Calculated properties

Q: What does r2SCAN+rVV10 give for SrTiO3 perovskite with 2 Na on Sr sites and 1 oxygen vacancy per 8 f.u. (lowest-energy config. found, stress σ = 0, s.g. P1) (remark: not checked against measurements; its symmetry isn't settled)?
A: The largest displacement of O from its ideal site is 0.37 Å.

Q: What does r2SCAN+rVV10 give for Ruddlesden-Popper-type Sr4Ti3O10 with barium substituting for 1 of the strontium atoms in 2 formula units (stress-free, space group Amm2) (remark: not checked against measurements)?
A: The largest displacement of O from its ideal site is 0.07 Å.

Q: What does r2SCAN+rVV10 give for Al/V co-substituted anatase TiO2 with 1 Al and 1 V on the Ti sublattice per 16 f.u. (most stable of the arrangements considered, mechanically free, symmetry Pm) (remark: not checked against measurements)?
A: The largest displacement of O from its ideal site is 0.14 Å.